{"formula": "Ca3PI3", "sg": "I4132", "xc": "r2SCAN", "calculated density [g/cm^3]": 3.72, "energy relative to competing phases [meV per atom]": -17, "cohesive energy [eV per atom]": 3.67}
{"formula": "Ti₂WO₆", "sg": "P-31m", "xc": "r2SCAN+U", "calculated electronic band gap [eV]": 0.4}
{"formula": "Li3NiFeSc3O8", "sg": "P2", "xc": "r2SCAN+U", "G [GPa]": 93, "elastic modulus (E) [GPa]": 230}
{"formula": "Mg3Zn12SnSe16", "sg": "I-43m", "xc": "r2SCANh", "calculated electronic band gap [eV]": 1.3}
{"formula": "MoGa6Al7Sb6As7Se", "sg": "P1", "xc": "r2SCAN+rVV10", "remark": "the magnetic order is undecided", "net spin moment [Bohr magnetons per atom]": 0.0}
{"formula": "Sc₅Te₆Se₂ (001)", "sg": "C2/m", "xc": "PBEsol", "WF [eV]": 6.3}
{"formula": "Zr₄CN₃", "sg": "P6₃/mmc", "xc": "r2SCAN", "enthalpy of formation [eV per atom]": -1.7}
{"formula": "Cr2GeC", "sg": "R-3m", "xc": "r2SCAN", "maximum local moment m_max [μB]": 2.02, "magnetisation μ0M [T]": 0.00, "absolute value of the spin polarization at EF [%]": 0.00, "energy advantage of parallel spin alignment over the best alternative arrangement [meV per magnetic atom]": -30}
{"formula": "Tl₂SrTe₂", "sg": "R-3m", "xc": "rev-vdW-DF2", "calculated density [g/cm^3]": 6.80, "energy relative to competing phases [meV per atom]": 26}
{"formula": "Hf₂TiSi₂ (221)", "sg": "P4/mbm", "xc": "r2SCAN", "surface energy σ [J/m²]": 2.2}
{"formula": "Pt4BeGe2Si", "sg": "P21", "case": "(100) surface, slab: large", "xc": "BEEF-vdW, on RPBE's structures", "E_ads(H) from BEEF-vdW [eV]": -0.09, "CO adsorption energy (BEEF-vdW) [eV]": -0.48, "hydrogen adsorption energy minus CO adsorption energy calculated with the BEEF-vdW functional [eV]": 0.39}
{"formula": "BaSrAsF", "sg": "P2₁/c", "xc": "HSE06+D3", "enthalpy of formation [eV per atom]": -2.4}